{"formula": "bare Ru(0001)", "case": "band of the C-H stretch of CH3 bonded to C (the lower in wavenumber of 2 such; 2 modes per cell) at the reacting site after the step SiH3(NiPr2) → SiH3* + NiPr2*, 1.0 nm² cell", "xc": "PBEsol", "remark": "not checked against measurements; the product may have lower forms", "infrared intensity (per cell, field normal to the surface) [km/mol]": 13}
{"formula": "P on N's site beside a vacancy of N in free-standing monolayer h-BN", "xc": "HSE06", "remark": "depends on the cell's size; not checked against measurements", "formation energy when neutral (from black P and N2 gas) [eV]": 10.79}
{"formula": "N-vacancy defect near the interface between Si3N4 and Si(111)", "case": "distance to interface 2 = 3.6 Å, in a-Si3N4, Si coordination number 3", "xc": "HSE06", "remark": "one site in one model; one charge is only metastable; includes a wider rearrangement of the stack; the carrier is trapped on other atoms nearby; its rebonding leaves an atom further out short of a bond; not converged with the cell's size; this method missed its lab check", "transition level above valence band of Si (+1/0) [eV]": 1.42, "transition level below conduction band of Si (+1/0) [eV]": -0.30}
{"formula": "cubic diamond (C)", "case": "substitutional Cl atom, spin state with total moment 2 μB for defect charge -1 and 1 μB for defect charge -2", "xc": "DD-r²SCAN + one-dimensional multiphonon theory with HSE06 coupling", "remark": "such values missed their lab check badly, and real capture can be far faster", "direct multiphonon capture cross-section at 300 K (electron capture at charge -1) [cm²]": 7.1e-19}
{"formula": "the reaction CoCp(CO)2* → Co(cyclo[CCHCHCHCH])(CO)2* + H* on Co/Si-terminated CoSi(100) precovered with 5.1 I per nm²", "case": "1.56 nm² cell", "xc": "RPBE//rev-vdW-DF2", "remark": "the barrier may be too high, as the path starts above the reactants' lowest state", "energy of the transition state relative to the gas-phase reactant [eV]": 2.84, "energy of the transition state less that on the clean surface, both relative to the gas [eV]": 3.30}
{"formula": "originally bare rutile-type SnO2(110) slab with 7.0 O nm⁻² removed and 2 F added in place of each", "case": "lateral cell area of 1.29 nm²", "xc": "HSE06//r²SCAN+rVV10", "remark": "a rebuilt layer, which a real surface needn't reach; sensitive to the slab's thickness", "highest occupied level of the slab's upper half (relative to vacuum) [eV]": -11.00, "lowest unoccupied level of the slab's upper half (relative to vacuum) [eV]": -7.50}
{"formula": "the reaction Al(CH3)3* → Al(CH3)2* + CH3* on Al-terminated RuAl(100) precovered with 11.2 CO per nm²", "case": "1.07 nm² cell", "xc": "harmonic transition-state theory on optB88-vdW//rev-vdW-DF2", "remark": "the same calculation in rev-vdW-DF2 missed its lab check on clean surfaces' barriers; the layer rearranges into a higher form than its reference, and a lower one may exist; an adsorbed state may be short-lived; the surface itself rearranges; the path may rise further; only an estimate, as no saddle converged", "log10 of the backward rate constant in s⁻¹ (300 °C, per site at unit coverages)": -8.3}
{"formula": "Hf at the Ru(0001)/TiN(111) coincidence interface with Ti-terminated TiN", "case": "1 solute per 1.01 nm², 16:13 surface unit cell match, twist angle 13.9°, TiN strain 0.3% and 0.3%", "xc": "r2SCAN", "remark": "this method missed its lab check; an idealized interface, with no sites tried inside the TiN; the conductor would break within itself first", "Rice-Wang change in the work of separation per solute atom (negative if embrittling) (solute on the Ru fracture surface) [eV]": -0.99, "change in the work of separation per area (solute on the Ru fracture surface) [J/m²]": -0.16}